Calculated properties

1. m-Hf0.5Zr0.5O2 (110) slab in vacuum (P21/c, 8 cation layers), Hf and Zr in alternate planes, with 1 × (O added as a peroxide) on each face per 38 Å² cell: r2SCAN+rVV10 (remark: not checked against measurements) effective coordination number (ECoN) of cation layer 7 from the higher-vacuum-level surface 6.9, effective coordination number (ECoN) of cation layer 8 from the higher-vacuum-level surface 5.7